| compound | case | theory | remark | A_iso(⁶⁹Ga) [MHz] | smallest-magnitude principal component of the ⁶⁹Ga HFC tensor [MHz] | intermediate-magnitude ⁶⁹Ga A-tensor principal component [MHz] | ⁶⁹Ga hyperfine principal value (largest in magnitude) [MHz] |
|---|---|---|---|---|---|---|---|
| amorphous Ga2O3 (a-Ga2O3) | Ga atom (neighbours O at 1.85, 1.87, 1.89, 1.97 and 2.12 Å; nearest metal Ga at 3.00 Å; 4.21 Å from the defect) at an O vacancy holding one H (charge 0; as H on metal; the missing O was bonded to 2 Ga; nearest metals Ga at 1.2 Å, Ga at 2.2 Å, Ga at 3.2 Å, Ga at 3.5 Å and Ga at 3.5 Å) | HSE06 on r2SCAN geometries | not checked against measurements; a learned potential made the glass; this method's Ga and In couplings were 30 to 70% too small in two measured radicals; the isotropic part lacks core polarization; this form is never the stable one in HSE06 | 21.4 | 20.1 | 20.6 | 23.4 |
| amorphous Ga-Zn mixed oxide with a molar Ga-to-Zn ratio of 2:1 | Ga atom (neighbours O at 1.88, 1.93 and 1.97 Å; H at 1.84 Å; nearest metal Ga at 2.93 Å; 1.84 Å from the defect) with the most spin in its sphere at an O vacancy holding one H (charge 0; as H on metal; the missing O was bonded to 2 Ga and 2 Zn; nearest metals Ga at 1.9 Å, Zn at 2.1 Å, Ga at 2.1 Å, Zn at 3.2 Å and Ga at 3.2 Å) | DFT (r2SCAN) | not checked against measurements; a learned potential made the glass; this method's Ga and In couplings were 30 to 70% too small in two measured radicals; the isotropic part lacks core polarization; this form is never the stable one in HSE06 | 2312 | 2244 | 2249 | 2444 |
| amorphous Ga-Zn oxide (Ga:Zn = 5:1) | Ga atom (neighbours O at 1.86, 1.86, 1.88 and 1.89 Å; nearest metal Ga at 3.09 Å; 4.24 Å from the defect) at an O vacancy (charge +1; the missing O was bonded to 2 Ga and 2 Zn; nearest metals Ga at 1.8 Å, Zn at 2.0 Å, Zn at 2.2 Å, Ga at 2.3 Å and Ga at 3.2 Å) | DFT (r2SCAN) | not checked against measurements; a learned potential made the glass; this method's Ga and In couplings were 30 to 70% too small in two measured radicals; the isotropic part lacks core polarization; this form is never the stable one in HSE06 | 86.2 | 84.1 | 84.3 | 90.2 |
| melt-quenched amorphous InGaZnO4 (quench rate 270 K/ps) | Ga atom (neighbours O at 1.83, 1.85, 1.85 and 1.86 Å; nearest metal Zn at 3.13 Å; 3.06 Å from the defect) at interstitial H (charge 0; as H on metal; nearest metals Zn at 1.7 Å, In at 2.1 Å, Ga at 2.7 Å, Zn at 2.8 Å and Ga at 3.0 Å) | DFT (r2SCAN) | a learned potential made the glass; the structure isn't a minimum in HSE06; this method's Ga and In couplings were 30 to 70% too small in two measured radicals; the isotropic part lacks core polarization; this form is never the stable one in HSE06 | -26.1 | -25.1 | -26.5 | -26.7 |
| amorphous Ga-Zn mixed oxide with a molar Ga-to-Zn ratio of 1:1 | Ga atom (neighbours O at 1.85, 1.86, 1.87 and 1.88 Å; nearest metal Zn at 3.00 Å; 4.25 Å from the defect) at an O vacancy (charge +1; the missing O was bonded to 2 Ga and 2 Zn; nearest metals Ga at 1.7 Å, Zn at 2.0 Å, Ga at 2.5 Å, Zn at 2.7 Å and Zn at 2.9 Å) | HSE06 on r2SCAN geometries | not checked against measurements; a learned potential made the glass; this method's Ga and In couplings were 30 to 70% too small in two measured radicals; the isotropic part lacks core polarization; this form is never the stable one in HSE06 | 106 | 102 | 102 | 115 |